| formula | symmetry | system | functional | remark | result |
|---|---|---|---|---|---|
| ZnV$_2$O$_6$ (zinc metavanadate) | #5 | - | PBE | - | hole eff. mass (directional harmonic avg.) 2.535 m0 |
| SnO2 | P6322 | - | PBE | doubtful | hole eff. mass (directional harmonic avg.) 4.243 m0 |
| Ba$_3$ZrTi$_2$O$_9$ | #25 | +2% uniaxial strain along [001], other dimensions held | PBEsol | doubtful | hole eff. mass (directional harmonic avg.) 1.338 m0 |
| LiInSeTe | #24 | -0.75% biaxial strain in the (001) plane | PBE | - | hole eff. mass (directional harmonic avg.) 0.393 m0; strain energy 0.373 meV/atom; ⟨σ$_∥$⟩ (tension positive) -0.238 GPa |
| Li$_2$NbAsO$_6$ | #148 | on the lattice of Li2NbSbO6 | PBE | - | hole eff. mass (directional harmonic avg.) 2.633 m0 |
| SnSiO$_4$ | #5 | - | r2SCAN | doubtful | hole eff. mass (directional harmonic avg.) 6.628 m0 |
| cubic SrSnO3 | Pm-3m | at 2.5 GPa | MS2 | doubtful | hole eff. mass (directional harmonic avg.) 1.025 m0 |
| Zn$_3$InGaO$_6$ | #160 | +3.6% biaxial strain in the (0001) plane | mBJ | doubtful: the differences between the cells may be largely numerical noise or rounding | hole eff. mass (directional harmonic avg.) 1.691 m0 |
| ZnCd$_2$WN$_4$ | #7 | +1.5% biaxial strain in the (001) plane | GLLB-SC | - | hole eff. mass (directional harmonic avg.) 1.450 m0 |
| MgGaAlO$_4$ | #74 | +2% biaxial strain in the (001) plane, other dimensions held | PBE | - | hole eff. mass (directional harmonic avg.) 1.701 m0; strain energy 8.659 meV/atom; ⟨σ$_∥$⟩ (tension positive) 6.856 GPa |
| CdSn2O3 | C2/m | - | r2SCAN | - | hole eff. mass (directional harmonic avg.) 1.217 m0 |
| Ga4InN5 | R-3m | - | r2SCAN | doubtful | hole eff. mass (directional harmonic avg.) 0.636 m0 |